Calculated properties

* CaYCo₄P₄ (P4/mmm, tetragonal): r²SCAN reflectance at 450 nm 40 %, reflectance at 550 nm 45 %, reflectance at 633 nm 47 %, reflectance at 650 nm 47 %
* Zr₂Ni₂In (P4₂/mnm, tetragonal): r²SCAN partial DOS of Zr 4d states at EF per eV and Zr atom 0.69, partial DOS of Ni 3d states at EF per eV and Ni atom 0.32, partial DOS of In 5s states at EF per eV and In atom 0.018, partial DOS of In 5p states at EF per eV and In atom 0.34
* NaPuCl₄ (P4/mmm, tetragonal): r2SCAN+rVV10 valence band effective density of states Nv at 300 K 2e+20 cm^-3, energy offset ΔE to the next same-spin valence band 0.15 eV, energy separation between the spin-up and spin-down valence-band maxima 1.65 eV
* Rb2Y2TeS3 (P3m1): r2SCAN+rVV10 E_above_hull 30 meV atom⁻¹, atomisation energy per atom 4.78 eV/atom, density 4.08 g/cm³, E_form (SOC) -2.019 eV/atom